Cd2Hg2ZnTe5 [R3m] (+1.5% biaxial strain in the (0001) plane) was studied in DFT-PBE, where its strain normal to the (0001) plane equals -1.052 %. Within DFT-PBE, Co₂Ta₉S₆ [P6̄2m] (under biaxial strain of +0.75% in the (0001) plane) is found to have a strain normal to the (0001) plane of -0.646 %.